First-principles data

DFT (r2SCAN) run on underdense amorphous InGaZnO₄ of density 5.24 g/cm³, Ga atom (bonded to 4 O; 3.71 Å from the defect) at interstitial H (charge -1; as H on metal; nearest metals In at 1.7 Å, Ga at 2.7 Å, Zn at 3.0 Å, Zn at 3.3 Å and Ga at 3.5 Å) (remark: not checked against measurements; a learned potential made the glass; usually not the lowest form at this charge; without the cell's charged background, about 0.2 eV higher per unit of positive charge; with the core hole its sign may differ) finished: initial-state Ga 1s binding-energy shift (relative to its element's mean in the defect-free film) = 0.28 eV, initial-state Ga 1s binding-energy shift (relative to the same atom without the defect) = 0.05 eV